r²SCANh run on manganese trifluoride in C2/m, #12 finished: calculated Eg = 3.28 eV
r2SCAN meta-GGA run on BaAg4Ga4 in I422, #97 finished: calculated Eg = 0.00 eV
HSE06 hybrid DFT run on Bi4SnTe7 in P3m1, #156 finished: calculated Eg = 0.16 eV
HSE06 hybrid DFT run on Ba2CdSb2 in Ibam, #72 finished: calculated Eg = 0.74 eV
HSE06 hybrid DFT run on Rh3TeBr7 in P3m1, #156 finished: calculated Eg = 2.10 eV
HSE06 hybrid DFT run on TlBaBiSnTe5 in Cmc2_1, #36 finished: calculated Eg = 0.31 eV
HSE06 hybrid DFT run on rock-salt strontium sulphide finished: calculated Eg = 3.47 eV [experimental value: band gap 4.3 eV (rock salt, indirect)]
r2SCAN meta-GGA run on EuAlF5 in C2/c, #15 finished: calculated Eg = 0.91 eV
HSE06 hybrid DFT run on LiCuO in I4/mmm, #139 finished: calculated Eg = 2.29 eV
DFT (PBE) run on LiCo2P in Fm-3m, #225 finished: calculated Eg = 0.00 eV
HSE06 hybrid DFT run on diopside (calcium magnesium metasilicate) finished: calculated Eg = 7.01 eV
DFT (PBE) run on MgGaGe in P4/nmm, #129 finished: calculated Eg = 0.00 eV
r2SCAN meta-GGA run on U2OsC3 in Immm, #71 finished: calculated Eg = 0.00 eV
HSE06 hybrid DFT run on Fe3O3(BO3) in P63/m finished: calculated Eg = 3.84 eV
HSE06 hybrid DFT run on gallium oxybromide in Pca2_1, #29 finished: calculated Eg = 3.30 eV
HSE06 hybrid DFT run on BaSrIrH5 in Imm2 finished: calculated Eg = 0.99 eV
HSE06 hybrid DFT run on Li2MgSi in F-43m, #216 finished: calculated Eg = 0.45 eV
r²SCAN+U run on Sr6Mn5Re6O32 in R-3, #148 finished: calculated Eg = 0.43 eV
HSE06 hybrid DFT run on IrSbTe in Pca2_1, #29 finished: calculated Eg = 1.05 eV
HSE06 hybrid DFT run on BaBiF5 in P4/nmm, #129 finished: calculated Eg = 6.51 eV
DFT (PBE) run on SrLaCuO4 in I4mm, #107 finished: calculated Eg = 0.00 eV
r²SCAN+rVV10 run on CuHg2Br5 in Cm, #8 finished: calculated Eg = 0.19 eV
HSE06 hybrid DFT run on IrOsSbTe3 in P2_1, #4 finished: calculated Eg = 0.64 eV
r²SCAN+U run on zinc manganite in I4_1/a, #88 finished: calculated Eg = 1.08 eV [experimental value: ZnMn2O4 (spinel, I41/amd): band gap 1.7 eV (p-type)]